WMo3 (space group Pm-3n), neutral Mo-on-W antisite, 32-atom cell by HSE06 → density of states within about 0.4 eV of the Fermi level 0.409 states/eV per atom
Ni3Ta (space group No. 223), Ta-site Ti, on 1 of 8 sublattice sites by r2SCAN+SOC → density of states within about 0.4 eV of the Fermi level 0.853 states/eV per atom
ordered Sn0.5Ge0.5 (space group No. 2), Sn-site In (site 2 of 3), on 1 of 12 sublattice sites by HSE06 → density of states within about 0.4 eV of the Fermi level 0.167 states/eV per atom
Rh3Co7 (space group P-6m2), Ni substituting for Rh (site 1 of 2), 16.7% Ni by HISS (remark: doubtful: the cells may be in different spin or electronic states, so their differences needn't come from the stated change) → density of states within about 0.4 eV of the Fermi level 0.284 states/eV per atom, spin polarisation near the Fermi level -15.23 %, net spin moment of the cell 30.05 μB, largest spin moment on one atom 2.250 μB
Hf2Si (space group I4/mcm) by BLYP → density of states within about 0.4 eV of the Fermi level 0.479 states/eV per atom
Hf4AuGeN2 (space group P-6m2), As substituting for Au, 1 in 4 by TASK → density of states within about 0.4 eV of the Fermi level 0.324 states/eV per atom
MoNbS2Se2 (space group No. 187), neutral S-on-Mo antisite, supercell of 24 atoms by LDA (remark: doubtful: the cells may differ in a second way, such as a distortion that only some of them made, so their differences needn't come from the stated change) → density of states within about 0.4 eV of the Fermi level 0.536 states/eV per atom
AlZr4C3 (space group No. 194) by v2-sregTM → density of states within about 0.4 eV of the Fermi level 0.256 states/eV per atom
TiZr4HfN6 (space group No. 99), N-site C (site 6 of 6), on 1 of 24 sublattice sites by r2SCAN → density of states within about 0.4 eV of the Fermi level 0.341 states/eV per atom
Al3Fe4Si (space group No. 123) by TM → density of states within about 0.4 eV of the Fermi level 0.949 states/eV per atom, spin polarisation near the Fermi level -48.59 %, largest spin moment on one atom 0.678 μB
Mg6La2Si3 (space group P31m) by PBEsol → density of states within about 0.4 eV of the Fermi level 0.234 states/eV per atom
ScGaAl (space group P-6m2), Cd substituting for Ga, 1 in 12 by HISS (remark: doubtful) → density of states within about 0.4 eV of the Fermi level 0.277 states/eV per atom
ZnWN2 (space group P63mc) by rSCAN → density of states within about 0.4 eV of the Fermi level 0.040 states/eV per atom
BiMg15 (space group No. 187), Mg-site Mn (site 2 of 5), on 1 of 30 sublattice sites by r2SCAN → density of states within about 0.4 eV of the Fermi level 0.414 states/eV per atom, spin polarisation near the Fermi level -5.70 %, net spin moment of the cell 3.862 μB, largest spin moment on one atom 4.122 μB
Cu2Co3 (space group No. 8), neutral Co vacancy defect (site 6 of 6), supercell of 30 atoms by PBEsol → density of states within about 0.4 eV of the Fermi level 1.005 states/eV per atom, spin polarisation near the Fermi level -62.91 %, net spin moment of the cell 27.17 μB, largest spin moment on one atom 1.667 μB
TaSiC2 (space group R3m) by r2SCAN+SOC → density of states within about 0.4 eV of the Fermi level 0.279 states/eV per atom